Relaxed structures from a DFT study of Sc on Ga's site next to interstitial N in GaN (P63mc)

They can include metastable forms, forms that only their symmetry keeps from distorting, and reference structures, such as a clean host or a free molecule. Many lattices were held, and may come from another functional. Learned potentials proposed many of the starting structures, and made any amorphous part.

A supercell with the defect (35 Ga, 37 N and 1 Sc atoms, charge +1, net moment 2 μB), relaxed in r2SCAN:
73
Lattice="-7.9599 2.7574 5.1846 7.9599 -2.7574 5.1846 4.7759 8.2721 5.1846" pbc="T T T"
N -0.061 1.936 1.947
Ga -1.603 0.94 2.588
Ga 1.529 1.186 2.678
N 6.386 -1.841 4.547
N -1.545 0.916 4.53
N 4.785 0.922 4.531
N -0.008 3.692 4.54
N 3.171 3.654 4.542
N 1.602 0.935 4.58
N -3.184 3.665 4.552
Ga 4.81 -0.899 5.181
Ga -3.135 1.819 5.172
Ga 3.213 1.837 5.188
Ga -0.004 1.864 5.189
Ga 6.359 1.863 5.18
Ga -1.6 4.6 5.185
Ga 1.589 4.587 5.185
Ga 4.746 4.586 5.18
Ga 3.136 7.349 5.181
N 6.902 7.04 6.818
N 4.792 -0.891 7.11
N -3.07 1.821 7.132
N 0.026 1.864 7.121
N 3.215 1.85 7.123
N 6.339 1.885 7.129
N 8.019 4.507 7.133
N -4.779 4.573 7.137
N -1.606 4.599 7.133
N 1.589 4.587 7.133
N 4.762 4.627 7.137
N -0.039 7.325 7.109
N 3.066 7.374 7.133
N 5.872 7.643 7.216
Ga 1.616 0.989 7.733
Ga 0.072 9.151 7.703
Ga -1.501 0.908 7.785
Ga 4.784 0.93 7.784
Ga 7.92 0.996 7.778
Ga 9.596 3.604 7.779
Ga -3.176 3.657 7.773
Ga -0.01 3.694 7.777
Ga 3.175 3.668 7.777
Ga 6.361 3.708 7.773
Ga -4.763 6.422 7.781
Ga -1.613 6.428 7.784
Ga 1.521 6.415 7.78
Ga 8.286 6.247 7.869
Ga 4.508 6.372 7.867
N 0.174 9.092 9.624
N 1.588 1.072 9.676
N -0.02 3.715 9.722
N 3.201 3.683 9.721
N 6.353 3.677 9.714
N 9.525 3.663 9.72
N 1.611 6.396 9.723
N -1.6 6.46 9.736
N -3.324 9.127 9.67
N 4.768 6.432 9.768
N 7.981 6.425 9.751
Sc -1.566 10.095 9.988
Ga -0.011 1.89 10.366
Ga 3.198 1.857 10.364
Ga 1.6 4.574 10.362
Ga 4.777 4.578 10.371
Ga 7.941 4.558 10.364
Ga 0.032 7.32 10.361
Ga 3.16 7.366 10.372
Ga 6.371 7.356 10.37
N 1.608 4.553 12.313
N 4.768 4.571 12.307
N 3.177 7.354 12.309
N 6.376 7.353 12.387
Ga 4.73 6.396 12.911

A supercell with the defect (35 Ga, 37 N and 1 Sc atoms, charge +1, net moment 2 μB), relaxed in HSE06:
73
Lattice="-7.9599 2.7574 5.1846 7.9599 -2.7574 5.1846 4.7759 8.2721 5.1846" pbc="T T T"
N -0.057 1.933 1.949
Ga -1.602 0.939 2.588
Ga 1.531 1.191 2.683
N 6.386 -1.842 4.548
N -1.544 0.915 4.531
N 4.784 0.922 4.532
N -0.008 3.692 4.541
N 3.171 3.655 4.543
N 1.601 0.937 4.583
N -3.185 3.666 4.552
Ga 4.81 -0.899 5.18
Ga -3.133 1.819 5.172
Ga 3.213 1.839 5.188
Ga -0.005 1.864 5.19
Ga 6.36 1.863 5.18
Ga -1.6 4.6 5.185
Ga 1.588 4.587 5.185
Ga 4.746 4.587 5.18
Ga 3.137 7.347 5.18
N 6.895 7.049 6.808
N 4.794 -0.893 7.109
N -3.072 1.821 7.134
N 0.024 1.864 7.123
N 3.215 1.85 7.123
N 6.34 1.883 7.13
N 8.016 4.511 7.134
N -4.781 4.575 7.139
N -1.606 4.599 7.134
N 1.589 4.587 7.134
N 4.761 4.627 7.139
N -0.038 7.324 7.108
N 3.07 7.372 7.135
N 5.879 7.638 7.232
Ga 1.615 0.993 7.73
Ga 0.076 9.148 7.701
Ga -1.503 0.91 7.785
Ga 4.784 0.929 7.782
Ga 7.921 0.994 7.776
Ga 9.592 3.605 7.779
Ga -3.176 3.658 7.772
Ga -0.011 3.694 7.777
Ga 3.174 3.666 7.777
Ga 6.361 3.706 7.773
Ga -4.763 6.424 7.781
Ga -1.612 6.429 7.783
Ga 1.522 6.416 7.779
Ga 8.282 6.249 7.864
Ga 4.505 6.368 7.872
N 0.177 9.09 9.623
N 1.589 1.07 9.676
N -0.019 3.714 9.723
N 3.201 3.683 9.722
N 6.353 3.677 9.715
N 9.526 3.663 9.72
N 1.611 6.396 9.722
N 7.98 6.425 9.747
N -1.6 6.459 9.736
N -3.322 9.127 9.671
N 4.766 6.431 9.771
Sc -1.561 10.092 9.966
Ga -0.01 1.889 10.366
Ga 3.197 1.858 10.364
Ga 1.599 4.575 10.362
Ga 4.776 4.578 10.371
Ga 7.941 4.558 10.362
Ga 0.034 7.319 10.36
Ga 3.16 7.365 10.374
Ga 6.37 7.356 10.368
N 1.608 4.555 12.315
N 4.768 4.571 12.307
N 3.176 7.355 12.311
N 6.376 7.353 12.393
Ga 4.725 6.394 12.91

A supercell with the defect (35 Ga, 37 N and 1 Sc atoms, charge +1, net moment 2 μB), relaxed in PBEsol:
73
Lattice="-7.9599 2.7574 5.1846 7.9599 -2.7574 5.1846 4.7759 8.2721 5.1846" pbc="T T T"
N -0.062 1.935 1.947
Ga -1.605 0.941 2.59
Ga 1.527 1.183 2.675
N 6.385 -1.841 4.548
N -1.547 0.917 4.531
N 4.784 0.922 4.532
N -0.008 3.692 4.541
N 3.172 3.654 4.542
N 1.6 0.935 4.577
N -3.184 3.666 4.552
Ga 4.809 -0.899 5.183
Ga -3.139 1.821 5.174
Ga 3.212 1.837 5.187
Ga -0.005 1.863 5.189
Ga 6.359 1.863 5.181
Ga -1.6 4.6 5.186
Ga 1.589 4.587 5.186
Ga 4.747 4.588 5.18
Ga 3.137 7.349 5.181
N 6.917 7.033 6.81
N 4.791 -0.892 7.112
N -3.067 1.821 7.133
N 0.027 1.863 7.121
N 3.215 1.851 7.122
N 6.339 1.885 7.129
N 8.02 4.505 7.133
N -4.78 4.572 7.137
N -1.606 4.599 7.134
N 1.589 4.588 7.134
N 4.762 4.628 7.137
N -0.039 7.326 7.111
N 3.066 7.376 7.132
N 5.878 7.64 7.189
Ga 1.616 0.988 7.733
Ga 0.069 9.152 7.707
Ga -1.498 0.907 7.786
Ga 4.784 0.93 7.784
Ga 7.921 0.995 7.779
Ga 9.598 3.602 7.78
Ga -3.177 3.657 7.773
Ga -0.01 3.694 7.777
Ga 3.175 3.669 7.777
Ga 6.361 3.708 7.774
Ga -4.763 6.421 7.782
Ga -1.612 6.428 7.785
Ga 1.521 6.416 7.782
Ga 8.29 6.244 7.872
Ga 4.51 6.376 7.864
N 0.169 9.094 9.628
N 1.588 1.073 9.676
N -0.02 3.715 9.722
N 3.201 3.683 9.721
N 6.353 3.677 9.715
N 9.525 3.663 9.721
N 1.61 6.397 9.723
N -1.6 6.459 9.736
N -3.326 9.127 9.67
N 4.767 6.433 9.765
N 7.982 6.424 9.751
Sc -1.571 10.098 10
Ga -0.011 1.889 10.366
Ga 3.198 1.857 10.364
Ga 1.599 4.574 10.362
Ga 4.776 4.579 10.37
Ga 7.941 4.557 10.366
Ga 0.03 7.323 10.362
Ga 3.159 7.366 10.372
Ga 6.371 7.355 10.368
N 1.608 4.552 12.313
N 4.768 4.571 12.306
N 3.178 7.353 12.309
N 6.375 7.353 12.382
Ga 4.731 6.396 12.913

A supercell with the defect (35 Ga, 37 N and 1 Sc atoms, charge +1, net moment 2 μB), relaxed in RPBE:
73
Lattice="-7.9599 2.7574 5.1846 7.9599 -2.7574 5.1846 4.7759 8.2721 5.1846" pbc="T T T"
N -0.064 1.937 1.947
Ga -1.604 0.941 2.59
Ga 1.529 1.186 2.676
N 6.386 -1.842 4.548
N -1.546 0.916 4.531
N 4.785 0.922 4.53
N -0.008 3.693 4.541
N 3.172 3.654 4.542
N 1.602 0.932 4.578
N -3.184 3.665 4.553
Ga 4.811 -0.898 5.182
Ga -3.139 1.82 5.175
Ga 3.214 1.836 5.187
Ga -0.004 1.864 5.188
Ga 6.359 1.864 5.181
Ga -1.6 4.6 5.186
Ga 1.59 4.587 5.186
Ga 4.747 4.588 5.181
Ga 3.137 7.349 5.182
N 6.912 7.034 6.807
N 4.792 -0.89 7.111
N -3.067 1.822 7.133
N 0.027 1.865 7.12
N 3.217 1.85 7.122
N 6.337 1.887 7.129
N 8.019 4.504 7.134
N -4.778 4.57 7.136
N -1.606 4.599 7.134
N 1.59 4.587 7.134
N 4.763 4.629 7.136
N -0.042 7.325 7.109
N 3.062 7.377 7.133
N 5.87 7.644 7.184
Ga 1.617 0.989 7.733
Ga 0.071 9.151 7.702
Ga -1.496 0.907 7.787
Ga 4.785 0.93 7.786
Ga 7.92 0.999 7.779
Ga 9.599 3.6 7.78
Ga -3.177 3.656 7.773
Ga -0.011 3.694 7.778
Ga 3.176 3.668 7.777
Ga 6.361 3.71 7.773
Ga -4.761 6.419 7.782
Ga -1.614 6.428 7.787
Ga 1.518 6.415 7.783
Ga 8.291 6.244 7.877
Ga 4.507 6.374 7.866
N 0.17 9.094 9.626
N 1.588 1.071 9.678
N -0.021 3.715 9.722
N 3.202 3.683 9.72
N 6.353 3.677 9.714
N 9.525 3.663 9.72
N 1.61 6.396 9.724
N -1.6 6.461 9.738
N -3.324 9.128 9.672
N 4.77 6.433 9.767
N 7.979 6.426 9.756
Sc -1.57 10.097 9.988
Ga -0.011 1.888 10.367
Ga 3.199 1.856 10.365
Ga 1.599 4.572 10.362
Ga 4.777 4.579 10.37
Ga 7.94 4.557 10.365
Ga 0.03 7.324 10.363
Ga 3.159 7.366 10.371
Ga 6.37 7.356 10.372
N 1.609 4.549 12.313
N 4.768 4.57 12.306
N 3.177 7.354 12.308
N 6.375 7.354 12.386
Ga 4.73 6.395 12.911
